Computed values

Task: estimate the r2SCAN+rVV10 result for RbC₂N₂I₃ (Pmmn, no. 59).
Answer: gap slope with pressure 11.7 meV/GPa, calculated gap slope with log volume -0.12 eV, calculated least direct gap slope with log volume -1.31 eV and hydrostatic bulk modulus 10.6 GPa

Q: What does r2SCAN+rVV10 give for the rubidium cerium manganese selenide RbCeMnSe₃ (Cmcm, no. 63)?
A: The gap slope with pressure is -86.8 meV/GPa, the calculated gap slope with log volume is 1.99 eV, the calculated least direct gap slope with log volume is 1.97 eV, the log moment slope with log volume is 0.06 and the hydrostatic bulk modulus is 23.0 GPa.

Task: estimate the r²SCAN result for CeCuOS (P4/nmm, no. 129).
Answer: gap slope with pressure -36.9 meV/GPa, calculated gap slope with log volume 3.24 eV, calculated least direct gap slope with log volume 2.38 eV, log moment slope with log volume 0.12 and hydrostatic bulk modulus 87.8 GPa

Task: estimate the r²SCAN result for the potassium barium molybdenum oxide K₂BaMo₂O₈ (R3̄m, no. 166).
Answer: gap slope with pressure -5.5 meV/GPa, calculated gap slope with log volume 0.22 eV, calculated least direct gap slope with log volume -0.03 eV and hydrostatic bulk modulus 39.2 GPa